MgTi4O8 in I-4m2 / PBEsol+DMFT / largest screened d-shell local moment in the paramagnetic phase: 0.194 Bohr magnetons / largest instantaneous d-electron local moment: 1.258 Bohr magnetons
Ta4NbMo2C7 in Cm, Cr replacing Mo (site 1 of 2), 1 in 6 / PBEsol+DMFT / largest screened d-shell local moment in the paramagnetic phase: 1.791 Bohr magnetons / largest instantaneous d-electron local moment: 2.501 Bohr magnetons
rhombohedral Ba2BiTaO6, Pd replacing Bi, 1 in 4 / PBEsol+DMFT / largest screened d-shell local moment in the paramagnetic phase: 1.509 Bohr magnetons / largest instantaneous d-electron local moment: 1.625 Bohr magnetons
CsCrP2S7 in C2, Cl replacing S (site 1 of 4), 1 in 28 / PBEsol+DMFT / largest screened d-shell local moment in the paramagnetic phase: 3.149 Bohr magnetons / largest instantaneous d-electron local moment: 3.344 Bohr magnetons
BaY2NiO5 in Immm, (100) face, 7.5 Å film / PBEsol+DMFT (remark: not the ground state) / largest screened d-shell local moment in the paramagnetic phase: 1.890 Bohr magnetons / largest instantaneous d-electron local moment: 1.923 Bohr magnetons
vanadyl molybdate in Cm / PBEsol+DMFT / largest screened d-shell local moment in the paramagnetic phase: 0.322 Bohr magnetons / largest instantaneous d-electron local moment: 1.559 Bohr magnetons
V4InC2Sb in P-6m2, W replacing vanadium (site 2 of 2), 1 in 16 / PBEsol+DMFT / largest screened d-shell local moment in the paramagnetic phase: 0.272 Bohr magnetons / largest instantaneous d-electron local moment: 1.827 Bohr magnetons
ZrTiTe4 in P2/m, neutral missing Te atom (next to 2 Ti and 1 Zr), 24-atom cell / PBEsol+DMFT / largest screened d-shell local moment in the paramagnetic phase: 0.342 Bohr magnetons / largest instantaneous d-electron local moment: 1.587 Bohr magnetons
Hf3Fe2Cu in P4/mmm, neutral Cu-on-Fe antisite, 24-atom cell / PBEsol+DMFT / largest screened d-shell local moment in the paramagnetic phase: 0.354 Bohr magnetons / largest instantaneous d-electron local moment: 1.701 Bohr magnetons
nickel orthovanadate in Cmce, Li replacing vanadium, 1 in 4 / PBEsol+DMFT / largest screened d-shell local moment in the paramagnetic phase: 1.777 Bohr magnetons / largest instantaneous d-electron local moment: 1.845 Bohr magnetons
MnCo3Ga2 in Cmmm / PBEsol+DMFT / largest screened d-shell local moment in the paramagnetic phase: 3.307 Bohr magnetons / largest instantaneous d-electron local moment: 3.513 Bohr magnetons
8H-silicon carbide in P6_3mc, Fe replacing Si (site 1 of 4), 12.5% Fe / PBEsol+DMFT / largest screened d-shell local moment in the paramagnetic phase: 0.401 Bohr magnetons / largest instantaneous d-electron local moment: 1.760 Bohr magnetons
Sc3FeGa3Sn2 in P-62m, (10-10) face, 6.0 Å film / PBEsol+DMFT / largest screened d-shell local moment in the paramagnetic phase: 0.330 Bohr magnetons / largest instantaneous d-electron local moment: 1.747 Bohr magnetons / QP mass enhancement: 1.089
ZrCoSi in P4/nmm / PBEsol+DMFT / largest screened d-shell local moment in the paramagnetic phase: 0.162 Bohr magnetons / largest instantaneous d-electron local moment: 1.393 Bohr magnetons / QP mass enhancement: 1.168
NiSnSb2 in P3m1, (11-20) face, 4.1 Å film / PBEsol+DMFT / largest screened d-shell local moment in the paramagnetic phase: 0.053 Bohr magnetons / largest instantaneous d-electron local moment: 0.965 Bohr magnetons / QP mass enhancement: 1.087
Co3Ni2 in R-3m, (11-20) face, 4.9 Å film / PBEsol+DMFT / largest screened d-shell local moment in the paramagnetic phase: 1.380 Bohr magnetons / largest instantaneous d-electron local moment: 1.797 Bohr magnetons / QP mass enhancement: 3.198